Computed values

amorphous gallium-zinc oxide (2:1 Ga:Zn), O atom (neighbours Ga at 1.84 Å (which has 4 O), Ga at 1.87 Å (4 O), Ga at 2.05 Å (5 O), Zn at 2.37 Å (6 O)), defect-free, melt-quenched sample 3, broadened by 1 eV, energy scale aligned to the experimental peak of ZnO by LAK with a full core hole on r²SCAN geometries (remark: not checked against measurements; a learned potential made the glass) => O K-edge absorption cross section at the 1st of 2 peaks 1.12 Mb, O K-edge absorption cross section at the 2nd of 2 peaks 0.89 Mb
hydrolytic cleavage of the gallium–nitrogen bond of the GaN model compound GaF₂(H₂O)-NHGa(OH)₂(H₂O) by H2O in an aqueous medium, hydrolyzed in pure water, 3 more waters included explicitly by PBE0-D3(BJ)/SMD//B3LYP-D4 (remark: this method missed its lab check; includes the metal's uptake of water; the metal may hold too few waters; forms with a further bridge, which can be much lower, were left out) => G_rel of the reactant complex (RC) at 25 °C, with the infinitely separated reactants set to zero -9.5 kJ/mol, Gibbs energy of the activated complex for gallium–nitrogen bond rupture minus that of the isolated reactants at 25 °C 45.2 kJ/mol, ΔG(separated reactants → product complex) at 25 °C -27.2 kJ/mol
monoclinic hafnia [P2₁/c], interstitial nickel atom, total magnetization (μB): 0 for q = 0, 1 for q = -1 by HISS (remark: a lower electronic state was found; one charge is never the lowest (negative U); the host also self-traps holes; such values missed their lab check) => emission linewidth at 0 K for hole capture by the -1 charge state 0.57 eV
zinc(II) oxide, copper–nitrogen defect pair (Cu_Zn–N_O), charge +3, spin 1/2, about Cs symmetry, nucleus: Cu with 2 O at 1.81 Å and 1 N at 1.88 Å, part of the defect, 1.88 Å from the atom with the most spin by HSE06 hybrid DFT (remark: transition-metal guests' couplings missed their lab check; may be spin-contaminated; much of the isotropic part may be the PAW potential's error; the orbital term is left out, and may be large) => ⁶³Cu isotropic hyperfine constant 38.5 MHz
indium(III) phosphide, chlorine substitutional on phosphorus, q = 0, Cl displaced into an interstitial–vacancy-like geometry, n_def = 1 × 10²⁰ cm⁻³ by PBEsol (partly with r²SCAN force constants) + T-matrix and Boltzmann transport (remark: the same calculation in r2SCAN missed its lab check; rough, as an atom is too loosely held to be harmonic) => mode-averaged phonon scattering rate at 0.5 THz due solely to defect-induced mass disorder 9e-05 ns⁻¹, mode-averaged phonon scattering rate at 1 THz due solely to defect-induced mass disorder 0.0020 ns⁻¹, mode-averaged phonon scattering rate at 1.5 THz due solely to defect-induced mass disorder 0.023 ns⁻¹, mode-averaged phonon scattering rate at 2 THz due solely to defect-induced mass disorder 0.070 ns⁻¹, mode-averaged phonon scattering rate at 3 THz due solely to defect-induced mass disorder 0.0085 ns⁻¹
amorphous multicomponent oxide with In, Ga and Zn cations in a mole ratio of 1:3:6, O atom (of those within 4 Å) whose 1s level changes most at interstitial H (charge -1) by LAK ΔSCF on r²SCAN geometries (remark: not checked against measurements; a learned potential made the glass; without the cell's charged background, about 0.2 eV higher per unit of positive charge; some sites include a lasting rearrangement of the glass; most sites probably have a lower form) => avg. ΔBE(O 1s) (32 sites, vs. mean O BE of the defect-free film) -0.26 eV, lowest O 1s core-level shift among 32 sites, relative to the mean O 1s binding energy of the defect-free film -0.99 eV, E_b(O 1s, highest of 32 sites) − E_b(O 1s, defect-free film mean) 0.79 eV, average O 1s BE shift for the 5 sites with 2 Ga and 1 Zn nearest neighbors (vs. the O mean in the defect-free film) -0.07 eV, average O 1s BE shift for the 9 sites with 1 Ga and 2 Zn nearest neighbors (vs. the O mean in the defect-free film) -0.47 eV, average O 1s BE shift for the 7 sites with 1 Ga and 3 Zn nearest neighbors (vs. the O mean in the defect-free film) 0.01 eV
reaction Ir(MeCp)(cod)* → Ir(cyclo[C(CH2)CHCHCHCH])(cod)* + H* on Ir(111) precovered with 5.6 CO per nm², 1.61 nm² cell, cod: 1,5-cyclooctadiene by RPBE//rev-vdW-DF2 (remark: any barrier to entering the layer is left out) => transition-state energy relative to the gas-phase reactant 1.93 eV
magnesia, niobium substitutional on magnesium, charge +2, spin 1/2, about D4h symmetry, nucleus: O with 1 Nb at 2.09 Å and 5 Mg at 2.15 to 2.17 Å, 2.09 Å from the atom with the most spin, mean of 4 alike by r²SCAN on HSE06 geometries => quadrupolar coupling constant χ of oxygen-17 1.28 MHz, integrated spin magnetization in the atom's Voronoi volume 0.059 electrons